Computed values

We ran PBE on Ba2ZrTiO6 [Fm-3m] and found that its formation energy per atom is -3.2 eV/atom.

When NbO₅Ta [P1] (P1 ordering, 67% unlike pairs) is calculated with SevenNet-l3i5 (machine-learned potential), the formation energy per atom is -2.7 eV/atom.

When an isolated sheet of NbTe₄V is calculated with PBEsol (remark: doubtful: it includes the strain energy of another functional's geometry), the formation energy per atom is -0.3 eV/atom.

When Hg₆S₃Se₂Te [P3m1] is calculated with r²SCAN (remark: doubtful: it includes the strain energy of another functional's geometry), the formation energy per atom is -0.2 eV/atom.

When S₃Se₂TeZn₆ [P4/mmm] is calculated with SevenNet-l3i5 (machine-learned potential), the formation energy per atom is -0.4 eV/atom.

When ordered W₀.₅Mo₀.₅S₂ [Pmn2₁] is calculated with LDA, the formation energy per atom is -0.9 eV/atom.

When Al₂CuPd [P3̄m1] is calculated with AM05, the formation energy per atom is -0.3 eV/atom.

When GaPb2BiO6 [Fm-3m] is calculated with SevenNet-l3i5 (machine-learned potential), the formation energy per atom is -1.1 eV/atom.